Within AM05, tetragonal ordered Ta0.5Nb0.5Cr2 in I-4m2, #119 (remark: doubtful: it includes the strain energy of another functional's geometry) is found to have an excess enthalpy over a mechanical mixture of Fd-3m TaCr2 and Fd-3m NbCr2 of 0.260 meV per atom.